Computed values

otherwise hydrogen-saturated 2×1 silicon (001) surface, band of the antisymmetric Si-H stretch of SiH3 bonded to Si (2 modes per cell) at the reacting site after the step SiH3CH3(g) → SiH3* + CH3* (at the two atoms of one dimer (bare Si and bare Si)), A_cell = 2.4 nm²
functional: rev-vdW-DF2
remark: the product may have lower forms
harmonic wavenumber (intensity-weighted mean): 2138 cm-1

β-Si3N4 [P63/m], C on N's site next to a vacancy of N, on the N site with 3 Si neighbours at a mean 1.73 Å and the N site with 3 Si neighbours at a mean 1.74 Å, net spin 0 μB at charge 0 and 1 μB at charge -1
functional: DD-r2SCAN
remark: one vibration describes it poorly; such barriers missed their lab check, and real ones can be far lower
Marcus capture barrier (electron capture at charge 0): 0.36 eV
Marcus capture barrier (hole capture at charge -1): 1.18 eV

AlN(0001) (0.75 ML NH2 and 0.25 ML NH3 filling the Al top sites) + 8.0 HCl adsorbed per nm², removal of one surface atom as AlCl3(g), A = 1.00 nm² per surface cell
functional: r2SCAN+rVV10
remark: not checked against measurements; an upper bound; the polar slab has an unscreened field
removal energy (at the easiest site found, with any ligands taken from the surface): 6.73 eV

B-tantalum(V) oxide, iron substitutional on tantalum (Fe_Ta)
functional: r2SCAN
Bader charge of the Fe atom (defect charge +1): 1.99 e
Bader charge of the Fe atom (defect charge 0): 1.99 e
Bader charge of the Fe atom (defect charge -1): 1.97 e
Bader charge of the Fe atom (defect charge -2): 1.92 e
Bader charge of the Fe atom (defect charge -3): 1.59 e

beta-Ga2O3 [C2/m], V on Ga's site, octahedral Ga site, charge +2, no free-carrier scattering, 1e20 defects/cm³, axes b < c < a
functional: HSE06 (partly with r2SCAN force constants) + T-matrix and Boltzmann transport
remark: the same calculation in r2SCAN missed its lab check on dopants that give free carriers; the defect's scattering is probably a little low; the change in the bonds probably reaches beyond the atoms calculated
lattice thermal conductivity at 300 K (along a): 10.0 W/(m K)
lattice thermal conductivity at 300 K (along b): 15.3 W/(m K)
lattice thermal conductivity at 300 K (perpendicular to a and b): 13.3 W/(m K)

Sn_1 on Pt(100)
functional: transition-state theory on RPBE with r2SCAN+rVV10's prefactor
remark: the same calculation in r2SCAN+rVV10 missed its lab check on barriers
rate per path of hopping in the easiest direction (25 °C): 1.7 s⁻¹
rate per path of hopping in the easiest direction (100 °C): 490 s⁻¹
rate per path of hopping in the easiest direction (250 °C): 300000 s⁻¹
rate per path of hopping in the easiest direction (400 °C): 1.1e+07 s⁻¹

ordered Mg0.125Zn0.875Se [F-43m], ruthenium substitutional on zinc (Ru_Zn), ordered-alloy cell, site 4b, Se coordination number 4, mean interatomic distance to these Se atoms 2.47 Å
functional: HSE06
zero phonon line (hole capture at charge -1): 1.88 eV
relaxation energy (hole capture at charge -1): 0.18 eV
mean phonon energy (hole capture at charge -1): 25 meV
lower bound on the Huang Rhys factor (hole capture at charge -1): 7.4
classical barrier to nonradiative capture (hole capture at charge -1): 3.99 eV
emission peak if radiative (hole capture at charge -1): 1.70 eV

single H2O molecule on free-standing graphene with a 6-atom ring vacancy, physisorbed configuration
functional: r2SCAN+rVV10
remark: the molecule can also react with the sheet
largest displacement of an atom of the sheet: 0.02 Å
net spin moment: 0.00 μB
size of the largest atomic moment that opposes the main one (in its PAW sphere): 0.58 μB
size of the largest atomic moment (in its PAW sphere): 0.58 μB

amorphous InGaZnO4 quenched at 270 K/ps, In atom (neighbours O at 2.07, 2.13, 2.15, 2.17 and 2.17 Å; nearest metal Ga at 3.08 Å; 3.81 Å from the defect) at interstitial H (charge +1; as a hydroxyl; nearest metals Zn at 2.6 Å, In at 2.6 Å, In at 2.7 Å, Zn at 2.9 Å and Ga at 3.2 Å)
functional: LAK on r2SCAN geometries
remark: such values missed their lab check, which had only other elements; a learned potential made the glass; includes a lasting rearrangement of the glass
quadrupole coupling C_Q of ¹¹⁵In: 167 MHz
field-gradient asymmetry η: 0.25

the gas-phase ligand exchange Cu(P(CH3)3)(acac) + SiH2Cl2 → Cu(P(CH3)3)Cl + SiH2ClOC(CH3)(CHC(CH3)(O)), acac: acetylacetonate
functional: PW6B95-D3(BJ)//ωB97X-D3(BJ)
remark: not checked against measurements
reaction enthalpy at 298 K: -35.9 kJ/mol

P atom dissolved interstitially in amorphous Ru70Ta30, relaxation started from the biggest holes in the network, averaged over sites
functional: r2SCAN
remark: this method missed its lab check; a learned potential made the glass; single hops understate the barrier to diffusion
barrier of the easiest single hop: 1.12 eV

amorphous Al2O3 surface with OH at an areal density of 7.2 nm⁻², C atom (bonded to H, 2 C and Hf; one of 8 alike) of intact adsorbed Hf(MeCp)2Me(OMe), adsorbed at a surface density of 0.45 × 10¹⁴ per cm²
functional: r2SCAN ΔSCF on r2SCAN+rVV10 geometries
remark: its lab check passed, but had no case like this; one small patch, and a learned potential made the glass; the surface is metastable, as it has a lower form; a bond of the surface opens
core-level C 1s binding energy (from the vacuum level of the adsorbate-free surface, calibrated to one measured line): 289.42 eV

hydroxylated monoclinic HfO2(-111) surface (2.3 terminal OH/nm², 2.3 bridging OH/nm²), C atom (in C13H17HfO; bonded to 3 H and C; one of 2 alike) of the adsorbed product of the step O-H* + Hf(MeCp)2Me(OMe) → O-Hf(MeCp)2(OMe)* + CH4, adsorbed at a surface density of 0.76 × 10¹⁴ per cm²
functional: PBEsol ΔSCF on r2SCAN+rVV10 geometries
remark: not checked against measurements; the product may have lower forms
core-level C 1s binding-energy shift (relative to C bonded to 3 H and C in gaseous Hf(MeCp)2Me(OMe)): -0.30 eV

indium zinc oxide (amorphous, 1 In per 1 Zn), In atom (bonded to 5 O; 3.33 Å from the defect) at an O vacancy holding two H (charge 0; as two H on metals; the missing O was bonded to 3 In; nearest metals In at 1.9 Å, In at 2.3 Å, In at 2.4 Å, Zn at 3.2 Å and Zn at 3.3 Å)
functional: r2SCAN
remark: not checked against measurements; a learned potential made the glass; includes a lasting rearrangement of the glass; with the core hole its sign may differ
initial-state In 1s binding-energy shift (relative to its element's mean in the defect-free film): -0.10 eV
initial-state In 1s binding-energy shift (relative to the same atom without the defect): -0.25 eV

2×1-reconstructed Si0.5Ge0.5(100) surface, one Cl per dimer atom, etch step (*Ge)GeCl3 + *Ge-Cl → *Ge + *Ge + GeCl4(g) (GeCl4 leaving, with a neighbour's Cl; once the site has reacted with 2 Cl2), initial bonded neighbors of one Ge at the site: Cl 2.17 Å, Cl 2.17 Å, Cl 2.18 Å, Ge 2.57 Å, 1.22 nm² slab cell
functional: HSE06-D3(BJ)//r2SCAN+rVV10
remark: not checked against measurements; includes the strain of a crowded layer; one random arrangement of the alloy
reaction energy (to the adsorbed products, before desorption): -0.36 eV

unsaturated bond on a Si atom bonded to three O atoms, close to the interface of SiO2 on Si0.75Ge0.25(001) strained to match Si, 3.6 Å into the amorphous SiO2 from interface 2, total charge 0, reaction: Si• + H2O → Si-OH + H
functional: r2SCAN
remark: one path at one site in one model; the bonds that change differ from those named; the released atom ends up bonded, not free; more than one step, with one saddle converged; not checked against measurements
energy of the transition state relative to the neutral dangling bond alone and H2O in the gas: 0.08 eV